{"compound": "H-elimination step cyclo[CCHCHCHCH]* → cyclo[CCCHCHCH]* + H* on an Ir(100) slab", "method": "harmonic transition-state theory on rev-vdW-DF2", "remark": "this method missed its lab check on barriers", "log10 of the forward rate constant in s⁻¹ (200 °C)": 8.5, "log10 of the forward rate constant in s⁻¹ (300 °C)": 9.3, "log10 of the forward rate constant in s⁻¹ (400 °C)": 9.9, "log10 of the backward rate constant in s⁻¹ (300 °C, per site at unit coverages)": 7.5}
{"compound": "dissociation of adsorbed (CH₃)₂NNH₂ to adsorbed N(CH₃)₂ and NH₂ on the Ru(0001) surface with PF₃ preadsorbed at a coverage of 2.9 nm⁻²", "system": "1.02 nm² cell", "method": "harmonic transition-state theory on rev-vdW-DF2", "remark": "this method missed its lab check on clean surfaces' barriers; may be too fast, as any rise to the separated fragments isn't counted", "log10 of the forward rate constant in s⁻¹ (200 °C)": 9.2, "log10 of the forward rate constant in s⁻¹ (300 °C)": 9.9, "log10 of the forward rate constant in s⁻¹ (400 °C)": 10.4}
{"compound": "bond-breaking step NH₃* → NH₂* + hydrogen adatom on molybdenum (321) with a preadsorbed CO density of 9.0 nm⁻²", "system": "1.11 nm² cell", "method": "harmonic transition-state theory on r²SCAN+rVV10//rev-vdW-DF2", "remark": "the same calculation in rev-vdW-DF2 missed its lab check on clean surfaces' barriers; the layer has a lower arrangement that the search missed; the search may have missed a lower arrangement of the layer", "log10 of the forward rate constant in s⁻¹ (200 °C)": 0.8, "log10 of the forward rate constant in s⁻¹ (300 °C)": 2.8, "log10 of the forward rate constant in s⁻¹ (400 °C)": 4.2}
{"compound": "F-precovered Rh(111) (11.9 × 10¹⁴ F cm⁻²): H₂* → 2 H*", "system": "1.01 nm² cell", "method": "harmonic transition-state theory on RPBE//rev-vdW-DF2", "remark": "the saddle has no imaginary mode on a rigid slab; the saddle is mainly another motion than the bond's breaking", "log10 of the forward rate constant in s⁻¹ (200 °C)": 4.2, "log10 of the forward rate constant in s⁻¹ (300 °C)": 5.6, "log10 of the forward rate constant in s⁻¹ (400 °C)": 6.7, "log10 of the backward rate constant in s⁻¹ (300 °C, per site at unit coverages)": 13.1, "log10 of the reaction probability per collision from the gas (300 °C, if the layer doesn't block it)": -10.1}